Crystal; Case; Method; Remark; Result
polar orthorhombic (Pca21) Hf0.5Zr0.5O2 with Al on 6.25% of the cation sites and compensating vacancies on 1.56% of the O sites; stress-free, one quasi-random Hf15Zr15Al2O63 cell, single domain, axis 1 the long one and 3 along the polarization as counted from fluorite; DFT (r2SCAN); not checked against measurements; "piezoelectric charge coefficient (d33) -1.1 pm/V; piezoelectric charge coefficient (d31) -4.9 pm/V; piezoelectric charge coefficient (d32) -2.3 pm/V; piezoelectric charge coefficient (d15) -5.1 pm/V; piezoelectric charge coefficient (d24) 13.5 pm/V; clamped-film piezoelectric coefficient d33,f along c -3.04 pm/V"
polar orthorhombic (Pca21) ZrO2 with N on 3.12% of the anion sites and F on 3.12% of the anion sites; stress-free, Zr32O60N2F2 cell, single domain, axis 1 the long one and 3 along the polarization as counted from fluorite; DFT (LDA); not checked against measurements; "piezoelectric charge coefficient (d33) -2.5 pm/V; piezoelectric charge coefficient (d31) -0.8 pm/V; piezoelectric charge coefficient (d32) -2.7 pm/V; piezoelectric charge coefficient (d15) -2.0 pm/V; piezoelectric charge coefficient (d24) 8.4 pm/V; clamped-film piezoelectric coefficient d33,f along c -3.74 pm/V"
wurtzite BeO alloyed with Mg at 4.17% of the cation sites; stress-free, one quasi-random Be46Mg2O48 cell, single domain; DFT (r2SCAN); not checked against measurements; "piezoelectric charge coefficient (d33) 1.2 pm/V; piezoelectric charge coefficient (d31) -0.6 pm/V; piezoelectric charge coefficient (d15) -0.5 pm/V; clamped-film piezoelectric coefficient d33,f along c 0.92 pm/V"
polar orthorhombic (Pca21) HfO2 with Be on 3.12% of the cation sites and compensating vacancies on 1.56% of the O sites; stress-free, one quasi-random Hf31BeO63 cell, single domain, axis 1 the long one and 3 along the polarization as counted from fluorite; DFT (LDA); not checked against measurements; "piezoelectric charge coefficient (d33) -3.6 pm/V; piezoelectric charge coefficient (d31) -1.0 pm/V; piezoelectric charge coefficient (d32) -2.1 pm/V; piezoelectric charge coefficient (d15) -0.8 pm/V; piezoelectric charge coefficient (d24) 7.3 pm/V; clamped-film piezoelectric coefficient d33,f along c -4.68 pm/V"